Task: estimate the r2SCAN meta-GGA result for N-for-O substitution near the interface of a-SiO2 capping a-InGaZnO4 (model 2) (1.8 Å from interface 1 on the amorphous SiO2 side) (remark: one site in one model; shallow levels aren't counted).
Answer: stable defect charge at EF − EV = 0, with EV that of a-InGaZnO4 2 e and thermodynamically stable charge state for EF at the a-InGaZnO4 CBM 0.00 e

Task: estimate the TASK result for a missing gallium atom with 3 added H near the interface of amorphous Al2O3 on amorphous InGaZnO4 (0.4 Å from interface 1 on the amorphous InGaZnO4 side) (remark: one site in one model; shallow levels aren't counted; includes a wider rearrangement of the stack).
Answer: stable defect charge at EF − EV = 0, with EV that of a-InGaZnO4 4 e and thermodynamically stable charge state for EF at the a-InGaZnO4 CBM 0.00 e